Simulation summary

| Formula | Case | Method | Remark | Energy of segregation from the same kind of site in bulk TiSi2 to the most stable site (negative if bound) [eV] |
|---|---|---|---|---|
| substitutional W (on Si) at the (131) twin interface in Strukturbericht C54 TiSi2 | coverage of 1.37 solute atoms per nm², with c the longest axis and a the shortest | RPBE | not checked against measurements | -0.82 |